formula & space group & system & functional & remark & result & expt. \\
\hline
B2 MgAu & Pm$\bar{3}$m & - & DFT (PBE) & - & lattice constant a 3.303 Å; density 10.19 g/cm³; mean distance to the nearest neighbour 2.861 Å; shortest distance between two atoms 2.861 Å & a = 3.259 Å (CsCl type) \\
Co$_{2}$PBr & P$\bar{6}$m2 & - & PW91 & doubtful: it includes the strain energy of another functional's geometry & energy of formation -0.17 eV/atom & - \\
luzonite AlGa$_{3}$As$_{4}$ & P$\bar{4}$3m & - & GFN1-xTB (tight binding) & - & shear modulus (Hill average) 25.04 GPa; Young's modulus (Hill average) 65.47 GPa; energy of mixing from GaAs and AlAs in the F-43m structure -22.59 meV/atom; Poisson's ratio (Hill average) 0.307; Vickers hardness (empirical estimate) 3.781 GPa; longitudinal speed of sound in a polycrystal 4.347 km/s & - \\
La3Pt3Bi4 & I-43d & neutral Pt vacancy, 40-atom cell, from the pure elements & DFT (r2SCAN) & - & defect formation energy 1.16 eV & - \\
β-strontium disilicide (110) surface & - & 7.8 Å film & DFT (r2SCAN) & - & work function 3.33 eV & - \\
Ga$_{2}$SeS (110) surface & Pmn2$_{1}$ & 10.4 Å film & PBEsol+D3(BJ) & doubtful: it includes the strain energy of another functional's geometry & surface energy 0.74 J/m2 & - \\
fcc La & Fm-3m & Li substituting for La, 1 in 27 & DFT (r2SCAN) & doubtful: the cells may differ in a second way, such as a distortion that only some of them made, so their differences needn't come from the stated change & substitution energy 0.16 eV & - \\
BeNi$_{3}$Al$_{2}$ (010) surface & Cmmm & 18.0 Å film & DFT (PBE) & - & surface energy 1.43 J/m2 & - \\